{"compound": "4H-SiC", "space_group": "P6₃mc", "system": "arsenic atom occupying a silicon lattice site adjacent to a vacancy on the silicon sublattice, kk configuration on Si sites, total magnetic moment 2 μ_B for q = -1 and 1 μ_B for q = -2", "method": "HSE06 + one-dimensional multiphonon theory", "remark": "the spin is unsure; from an extrapolated curve; such values missed their lab check badly, and real capture can be far faster", "direct MPE electron capture cross section at 300 K (initial charge -1) [cm²]": 1.5e-20, "direct MPE electron capture cross section at 150 K (initial charge -1) [cm²]": 3.5e-21, "direct MPE electron capture cross section at 450 K (initial charge -1) [cm²]": 3.5e-20, "electron trapping coefficient at 300 K via direct multiphonon emission, trap charge state -1 prior to capture [cm³/s]": 2.9e-13, "Eσ for electron capture near 300 K, initial charge state q = -1 [eV]": 0.05}
{"compound": "cubic BN", "system": "vacancy on the nitrogen sublattice, spin-polarized, total moment 1 μB at charge state +2 and 0 μB at charge state +1", "method": "DD-r²SCAN + one-dimensional multiphonon theory with HSE06 coupling", "remark": "other routes probably dominate; such values missed their lab check badly, and real capture can be far faster", "hole capture cross-section σp at 300 K via direct multiphonon emission, defect charge q = +1 before capture [cm²]": 3.8e-22}
{"compound": "antiferrodistortive TiSrO₃", "system": "rhenium atom occupying a titanium lattice site, spin-polarized, total moment 0 μB at charge state +3 and 1 μB at charge state +2", "method": "HISS + one-dimensional multiphonon theory with HSE06 coupling", "remark": "depends on the cell's size; may include a distortion of the host itself; from an extrapolated curve; other routes probably dominate; such values missed their lab check badly, and real capture can be far faster", "direct MPE electron capture cross section at 300 K (initial charge +3) [cm²]": 7.4e-16}
{"compound": "rutile TiO₂", "system": "rhenium atom occupying a titanium lattice site, spin-polarized, total moment 0 μB at charge state +3 and 1 μB at charge state +2", "method": "HSE06 + one-dimensional multiphonon theory", "remark": "depends on the cell's size; from an extrapolated curve; other routes probably dominate; such values missed their lab check badly, and real capture can be far faster", "direct MPE electron capture cross section at 300 K (initial charge +3) [cm²]": 1.2e-16, "direct MPE electron capture cross section at 150 K (initial charge +3) [cm²]": 1.5e-16, "direct MPE electron capture cross section at 450 K (initial charge +3) [cm²]": 1.2e-16, "electron trapping coefficient at 300 K via direct multiphonon emission, trap charge state +3 prior to capture [cm³/s]": 1.5e-09, "Eσ for electron capture near 300 K, initial charge state q = +3 [eV]": 0.00}
{"compound": "cubic Y₂O₃", "system": "calcium atom occupying an yttrium lattice site, on Y bonded to 6 O at 2.28 Å on average, magnetization 2 μB per cell at charge +1 and 1 μB per cell at charge 0", "method": "HISS + one-dimensional multiphonon theory with HSE06 coupling", "remark": "the same atoms are lower as another defect; the host also self-traps holes; from an extrapolated curve; such values missed their lab check badly, and real capture can be far faster", "hole capture cross-section σp at 300 K via direct multiphonon emission, defect charge q = 0 before capture [cm²]": 2.2e-15}
{"compound": "alpha-Al₂O₃", "space_group": "R3̄c", "system": "tantalum interstitial defect, N↑ − N↓ equivalent to 2 μB at q = -1 and 1 μB at q = -2, higher-lying local minimum at q = -2", "method": "r²SCAN + one-dimensional multiphonon theory with HSE06 coupling", "remark": "one charge is never the lowest (negative U); the spin is unsure; other routes probably dominate; such values missed their lab check badly, and real capture can be far faster", "direct MPE electron capture cross section at 300 K (initial charge -1) [cm²]": 2.4e-19}
{"compound": "cubic MgO", "space_group": "Fm3̄m", "system": "palladium atom occupying a magnesium lattice site, spin-polarized, total moment 2 μB at charge state 0 and 1 μB at charge state -1", "method": "r²SCAN + one-dimensional multiphonon theory with HSE06 coupling", "remark": "from an extrapolated curve; depends on where the coupling is taken; such values missed their lab check badly, and real capture can be far faster", "direct MPE electron capture cross section at 300 K (initial charge 0) [cm²]": 8.7e-16}
{"compound": "m-HfO₂", "system": "carbon atom occupying an oxygen lattice site adjacent to a vacancy on the oxygen sublattice, first O site 4-coordinate by Hf, mean 2.20 Å, second O site 3-coordinate by Hf, mean 2.08 Å, spin-only moments 0 μB (charge +2) and 1 μB (charge +1), charge +2 in a higher-lying local minimum", "method": "r²SCAN + one-dimensional multiphonon theory with HSE06 coupling", "remark": "one charge is never the lowest (negative U); a lower electronic state was found; the carrier changes its orbital on the way; from an extrapolated curve; near or past the s-wave limit, so it only shows fast capture; such values missed their lab check badly, and real capture can be far faster", "direct MPE electron capture cross section at 300 K (initial charge +2) [cm²]": 1.7e-13}
{"compound": "orthorhombic Si₂N₂O", "space_group": "Cmc2₁", "system": "chromium atom occupying a silicon lattice site, spin-polarized, total moment 2 μB at charge state 0 and 3 μB at charge state -1", "method": "HSE06 + one-dimensional multiphonon theory", "remark": "other routes probably dominate; such values missed their lab check badly, and real capture can be far faster", "hole capture cross-section σp at 300 K via direct multiphonon emission, defect charge q = -1 before capture [cm²]": 2.8e-22, "hole capture cross-section σp at 150 K via direct multiphonon emission, defect charge q = -1 before capture [cm²]": 1.3e-22, "hole capture cross-section σp at 450 K via direct multiphonon emission, defect charge q = -1 before capture [cm²]": 1.2e-21, "hole trapping coefficient at 300 K via direct multiphonon emission, trap charge state -1 prior to capture [cm³/s]": 2.2e-15, "Ea of the hole-capture cross-section σp(T) around 300 K (initial charge state q = -1) [eV]": 0.07}
{"compound": "diamond cubic Si", "space_group": "Fd-3m", "system": "Te on Si's site next to interstitial C, net spin 1 μB at charge +1 and 0 μB at charge 0", "method": "HISS + one-dimensional multiphonon theory with HSE06 coupling", "remark": "other routes probably dominate; such values missed their lab check badly, and real capture can be far faster", "direct MPE electron capture cross section at 300 K (initial charge +1) [cm²]": 9e-19}
{"compound": "cubic Sc2O3", "space_group": "Ia-3", "system": "F on O's site, net spin 1 μB at charge 0 and 0 μB at charge -1", "method": "HSE06 + one-dimensional multiphonon theory", "remark": "such values missed their lab check badly, and real capture can be far faster", "direct MPE electron capture cross section at 300 K (initial charge 0) [cm²]": 4.7e-17, "direct MPE electron capture cross section at 150 K (initial charge 0) [cm²]": 2.9e-17, "direct MPE electron capture cross section at 450 K (initial charge 0) [cm²]": 6.9e-17, "electron trapping coefficient at 300 K via direct multiphonon emission, trap charge state 0 prior to capture [cm³/s]": 5.3e-10, "Eσ for electron capture near 300 K, initial charge state q = 0 [eV]": 0.03}
{"compound": "monoclinic Ga₂O₃", "system": "lead atom occupying a gallium lattice site, on Ga bonded to 6 O at 2.00 Å on average, magnetization 0 μB per cell at charge +1 and 1 μB per cell at charge 0", "method": "r²SCAN + one-dimensional multiphonon theory with HSE06 coupling", "remark": "one charge is never the lowest (negative U); the host also self-traps holes; other routes probably dominate; such values missed their lab check badly, and real capture can be far faster", "hole capture cross-section σp at 300 K via direct multiphonon emission, defect charge q = 0 before capture [cm²]": 1e-23}
{"compound": "A-La₂O₃", "system": "antimony atom occupying a lanthanum lattice site, N↑ − N↓ equivalent to 0 μB at q = +2 and 1 μB at q = +1, higher-lying local minimum at q = +1", "method": "r²SCAN + one-dimensional multiphonon theory with HSE06 coupling", "remark": "one charge is never the lowest (negative U); one vibration describes it poorly; the host also self-traps holes; from an extrapolated curve; depends on where the coupling is taken; such values missed their lab check badly, and real capture can be far faster", "hole capture cross-section σp at 300 K via direct multiphonon emission, defect charge q = +1 before capture [cm²]": 3.7e-17}
{"compound": "B4 ZnO", "system": "gallium atom occupying a zinc lattice site adjacent to a vacancy on the zinc sublattice, spin-polarized, total moment 1 μB at charge state 0 and 0 μB at charge state -1", "method": "HISS + one-dimensional multiphonon theory with HSE06 coupling", "remark": "such values missed their lab check badly, and real capture can be far faster", "direct MPE electron capture cross section at 300 K (initial charge 0) [cm²]": 2.2e-19}
{"compound": "zinc-blende GaAs", "space_group": "F4̄3m", "system": "gallium on the arsenic site adjacent to a hydrogen interstitial defect, spin-polarized, total moment 1 μB at charge state 0 and 0 μB at charge state -1", "method": "r²SCAN + one-dimensional multiphonon theory with HSE06 coupling", "remark": "other routes probably dominate; depends on where the coupling is taken; such values missed their lab check badly, and real capture can be far faster", "direct MPE electron capture cross section at 300 K (initial charge 0) [cm²]": 2e-22}
{"compound": "wurtzite GaN", "space_group": "P6₃mc", "system": "aluminum atom occupying a gallium lattice site adjacent to a vacancy on the nitrogen sublattice, spin-polarized, total moment 0 μB at charge state +3 and 1 μB at charge state +2", "method": "HISS + one-dimensional multiphonon theory with HSE06 coupling", "remark": "one charge is never the lowest (negative U); the pair isn't bound at some charges; other routes probably dominate; the repulsion is overstated; depends on where the coupling is taken; such values missed their lab check badly, and real capture can be far faster", "hole capture cross-section σp at 300 K via direct multiphonon emission, defect charge q = +2 before capture [cm²]": 2.4e-21}
{"compound": "CuAu-type In₀.₅Ga₀.₅As", "system": "ruthenium atom occupying a gallium lattice site, spin-polarized, total moment 0 μB at charge state +1 and 1 μB at charge state 0", "method": "HSE06 + one-dimensional multiphonon theory", "remark": "such values missed their lab check badly, and real capture can be far faster", "hole capture cross-section σp at 300 K via direct multiphonon emission, defect charge q = 0 before capture [cm²]": 2.2e-15, "hole capture cross-section σp at 150 K via direct multiphonon emission, defect charge q = 0 before capture [cm²]": 3.9e-16, "hole capture cross-section σp at 450 K via direct multiphonon emission, defect charge q = 0 before capture [cm²]": 4.3e-15, "hole trapping coefficient at 300 K via direct multiphonon emission, trap charge state 0 prior to capture [cm³/s]": 3.9e-08, "Ea of the hole-capture cross-section σp(T) around 300 K (initial charge state q = 0) [eV]": 0.05}
{"compound": "monoclinic ZrO₂", "system": "silver atom occupying a zirconium lattice site, N↑ − N↓ equivalent to 1 μB at q = +2 and 0 μB at q = +1, higher-lying local minimum at q = +1", "method": "r²SCAN + one-dimensional multiphonon theory with HSE06 coupling", "remark": "the same atoms are lower as another defect; one charge would lose its carrier to a band; the host also self-traps holes; from an extrapolated curve; such values missed their lab check badly, and real capture can be far faster", "hole capture cross-section σp at 300 K via direct multiphonon emission, defect charge q = +1 before capture [cm²]": 4.7e-24}
{"compound": "wurtzite AlN", "space_group": "P63mc", "system": "Si on Al's site next to a vacancy of N, net spin 0 μB at charge 0 and 1 μB at charge -1", "method": "HISS + one-dimensional multiphonon theory with HSE06 coupling", "remark": "from an extrapolated curve; other routes probably dominate; such values missed their lab check badly, and real capture can be far faster", "direct MPE electron capture cross section at 300 K (initial charge 0) [cm²]": 1.4e-17}
{"compound": "bixbyite In2O3", "space_group": "Ia-3", "system": "As on O's site, net spin 1 μB at charge +2 and 0 μB at charge +1", "method": "r²SCAN + one-dimensional multiphonon theory with HSE06 coupling", "remark": "it has rearranged away from the named sites; one charge is never the lowest (negative U); from an extrapolated curve; other routes probably dominate; such values missed their lab check badly, and real capture can be far faster", "direct MPE electron capture cross section at 300 K (initial charge +2) [cm²]": 9.3e-15}
{"compound": "rutile GeO₂", "space_group": "P4₂/mnm", "system": "molybdenum atom occupying a germanium lattice site, spin-polarized, total moment 2 μB at charge state 0 and 3 μB at charge state -1", "method": "HISS + one-dimensional multiphonon theory with HSE06 coupling", "remark": "other routes probably dominate; such values missed their lab check badly, and real capture can be far faster", "direct MPE electron capture cross section at 300 K (initial charge 0) [cm²]": 1.1e-22}
{"compound": "low quartz (SiO₂)", "system": "aluminum atom occupying a silicon lattice site adjacent to a tin atom occupying a silicon lattice site, N↑ − N↓ equivalent to 2 μB at q = +1 and 1 μB at q = 0, higher-lying local minimum at q = 0", "method": "HSE06 + one-dimensional multiphonon theory", "remark": "from an extrapolated curve; such values missed their lab check badly, and real capture can be far faster", "hole capture cross-section σp at 300 K via direct multiphonon emission, defect charge q = 0 before capture [cm²]": 1.1e-17, "hole capture cross-section σp at 150 K via direct multiphonon emission, defect charge q = 0 before capture [cm²]": 5.1e-19, "hole capture cross-section σp at 450 K via direct multiphonon emission, defect charge q = 0 before capture [cm²]": 3.8e-17, "hole trapping coefficient at 300 K via direct multiphonon emission, trap charge state 0 prior to capture [cm³/s]": 6.1e-11, "Ea of the hole-capture cross-section σp(T) around 300 K (initial charge state q = 0) [eV]": 0.09}
{"compound": "ordered Hf₀.₅Zr₀.₅O₂", "space_group": "Pc", "system": "carbon atom occupying an oxygen lattice site adjacent to a hydrogen interstitial defect, on the O sublattice with 2 Hf and 2 Zr neighbours, average bond length 2.19 Å, total magnetization 1 μB for q = 0 and 0 μB for q = -1, in a metastable structure at q = 0", "method": "DD-r²SCAN + one-dimensional multiphonon theory with HSE06 coupling", "remark": "one charge is never the lowest (negative U); the host also self-traps holes; from an extrapolated curve; other routes probably dominate; such values missed their lab check badly, and real capture can be far faster", "hole capture cross-section σp at 300 K via direct multiphonon emission, defect charge q = -1 before capture [cm²]": 6.4e-22}
{"compound": "cubic AlAs", "system": "hydrogen interstitial defect, spin-polarized, total moment 1 μB at charge state 0 and 0 μB at charge state -1", "method": "DD-r²SCAN + one-dimensional multiphonon theory with HSE06 coupling", "remark": "one charge is never the lowest (negative U); from an extrapolated curve; such values missed their lab check badly, and real capture can be far faster", "direct MPE electron capture cross section at 300 K (initial charge 0) [cm²]": 1e-16}